Calculated properties

With PBE, we obtain for tetragonal GeO8SiZr2 in I-4, no. 82 (uniaxial ε_[100] = +1.6%, ε⊥ = 0) an average nearest-neighbor distance ⟨dNN⟩ of 1.809 Å, a shortest Si–neighbor distance in the first coordination shell of 1.680 Å and a first-shell Si bond distance (max.) of 1.681 Å.

With PBE, we obtain for cubic InScSn in F-43m, no. 216 (at the lattice parameters of ScAuSn) an average nearest-neighbor distance ⟨dNN⟩ of 2.817 Å and a ⟨d⟩ from the In site to its 8 NNs of 2.817 Å.

Calculations on monoclinic Co3Fe2Ni6Pt in Pm, no. 6 (+2% (010) biaxial strain, out-of-plane dimension fixed) with PBEsol yield an average nearest-neighbor distance ⟨dNN⟩ of 2.487 Å, a shortest Co–neighbor distance in the first coordination shell of 2.476 Å and a first-shell Co bond distance (max.) of 2.674 Å.

With r2SCAN+rVV10, we obtain for rhombohedral GeS4Sb2 in R-3m, no. 166 (+1% (0001) biaxial strain, out-of-plane dimension fixed) an average nearest-neighbor distance ⟨dNN⟩ of 2.532 Å, a shortest Ge–neighbor distance in the first coordination shell of 2.433 Å and a first-shell Ge bond distance (max.) of 2.433 Å.

With rev-vdW-DF2, we obtain for trigonal Hf4SSe7 in P3m1, no. 156 (+2% (0001) biaxial strain, out-of-plane dimension fixed) an average nearest-neighbor distance ⟨dNN⟩ of 2.674 Å, a shortest S–neighbor distance in the first coordination shell of 2.575 Å and a first-shell S bond distance (max.) of 2.575 Å.

With PBEsol, we obtain for a two-dimensional (2D) nanosheet of GeSe2Sn (strained +4% along both in-plane axes) an average nearest-neighbor distance ⟨dNN⟩ of 2.588 Å, a z_max − z_min of the atomic positions of 2.636 Å, a shortest Se–neighbor distance in the first coordination shell of 2.508 Å and a first-shell Se bond distance (max.) of 3.256 Å.

With LDA, we obtain for high quartz (silicon dioxide) (+3% (11-20) biaxial strain, out-of-plane dimension fixed) an average nearest-neighbor distance ⟨dNN⟩ of 1.627 Å, a shortest Si–neighbor distance in the first coordination shell of 1.623 Å and a first-shell Si bond distance (max.) of 1.630 Å.

Calculations on monoclinic Ir2NiPtSi4 in Pm, no. 6 (uniaxial ε_[001] = +4.5%, ε⊥ = 0) with PBE yield an average nearest-neighbor distance ⟨dNN⟩ of 2.424 Å, a shortest Pt–neighbor distance in the first coordination shell of 2.449 Å and a first-shell Pt bond distance (max.) of 3.105 Å.

With PBEsol, we obtain for rhombohedral LaNaO2 in R-3m, no. 166 (at the lattice parameters of LaCuO2) an average nearest-neighbor distance ⟨dNN⟩ of 2.055 Å and a ⟨d⟩ from the Na site to its 2 NNs of 1.950 Å.

With PBE, we obtain for monoclinic Cu2NiRu in Cm, no. 8 (+2% (100) biaxial strain, out-of-plane dimension fixed) an average nearest-neighbor distance ⟨dNN⟩ of 2.544 Å, a shortest Ni–neighbor distance in the first coordination shell of 2.549 Å and a first-shell Ni bond distance (max.) of 2.679 Å.

Calculations on orthorhombic MnRb2Te2 in Ibam, no. 72 (applied [001]–[100] shear of +1.5%) with PBEsol yield an average nearest-neighbor distance ⟨dNN⟩ of 3.087 Å, a shortest Mn–neighbor distance in the first coordination shell of 2.716 Å and a first-shell Mn bond distance (max.) of 2.722 Å.

Calculations on γ-cuprous iodide in F-43m, no. 216 with PBE (remark: doubtful) yield an average nearest-neighbor distance ⟨dNN⟩ of 2.645 Å, a unit-cell parameter a of 6.109 Å and a ⟨d⟩ from the I site to its 4 NNs of 2.645 Å. Experimentally, it has a = 6.05 Å.